First-principles data

Calculations on the point defect Li_{i}^{×} in Ga2Al2PSb3 (Amm2, No. 38) (32-atom cell, chemical potentials of the pure elements) with GGA-PBEsol yield a defect formation energy of -0.23 eV. Calculations on the point defect As_{Sb}^{×} (site 2 of 2) in In3As2Sb (P1, No. 1) (24-atom cell, chemical potentials of the pure elements) with GGA-PBEsol yield a defect formation energy of -0.30 eV. Calculations on a neutral C interstitial in PdNiP (P31m) (27-atom cell, from the pure elements) with MACE-MPA-0 (machine-learned potential) yield a defect formation energy of 3.55 eV. Calculations on the point defect V_{In}^{×} (next to 1 As and 3 Sb) in GaIn4As2Sb3 (Cm, No. 8) (30-atom cell, chemical potentials of the pure elements) with PET-OMat-S (machine-learned potential) yield a defect formation energy of 2.00 eV.